Compound, Space group, System, Method, Enthalpy of formation [eV atom⁻¹], measured
Rb2KLuBr6, P21/c, -, r²SCAN+rVV10, -2.06, -
cubic cesium hafnium fluoride Cs₂HfF₆, Fm3̄m, -, HSE, -3.56, -
monoclinic strontium molybdenum oxide SrMo₂O₄, P2₁/m, -, r²SCAN, -2.17, -
monoclinic Co₂O₅S, C2/m, -, r²SCAN, -1.27, -
triclinic cesium rhodium oxide Cs₃RhO₃, P1̄, -, r²SCAN, -1.22, -
orthorhombic sodium copper arsenide Na₂CuAs, Cmcm, -, GGA-PBE, -0.38, -
hexagonal actinium platinum silicide Ac₃Pt₅Si, P6̄2m, -, r²SCAN, -1.18, -
tetragonal strontium beryllium phosphide SrBe₂P₂, I4/mcm, -, HSEsol, -0.71, -
cubic Mg-Bi compound Mg₄Bi₃, I4̄3d, -, r²SCAN+rVV10, -0.22, -
α-GeTe, R3m, -, r²SCAN, -0.03, formation enthalpy -33.5 kJ/mol
rhombohedral silver magnesium fluoride AgMgF₃, R3̄c, -, r²SCAN, -2.77, -
monoclinic rubidium strontium platinum selenide Rb₂SrPtSe₅, P2₁/m, spin polarization neglected, r²SCAN+rVV10, -1.11, -
MoB2, P-6m2, -, r²SCAN, -0.41, "MoB2 (hexagonal, P6/mmm): formation enthalpy -96.3 kJ/mol, or -0.333 eV/atom (298 K)"
Er2Ti2ReSi3, I4/m, -, r²SCAN, -0.65, -
orthorhombic sodium manganese oxide NaMnO₂, Cmmm, -, r²SCAN, -2.04, -
monoclinic beryllium niobium molybdenum nitride Be₇Nb₂MoN₁₀, Cm, -, r²SCAN, -1.01, -
rhombohedral cesium thallium iodide CsTl₄I₅, R3̄m, -, GGA-PBE, -0.81, -
triclinic Ga₂S₃O₁₀F₂, P1, -, r²SCAN+rVV10, -1.73, -
Mn2Ni2Pt3Au, Pmmm, -, GGA-PBE, -0.23, -
monoclinic niobium selenide Nb₉Se, C2/m, -, r²SCAN+rVV10, -0.15, -
orthorhombic thallium cobalt oxide TlCoO₃, Pnma, -, r²SCAN, -0.97, -
cubic Ca-Ga compound Ca₂Ga, Fm3̄m, spin polarization neglected, r²SCAN, -0.25, -
trigonal potassium magnesium indium arsenide KMgInAs₂, P3m1, -, HSEsol, -0.63, -
tetragonal strontium vanadium nickel arsenide SrVNiAs₂, P4/nmm, -, r²SCAN, -0.78, -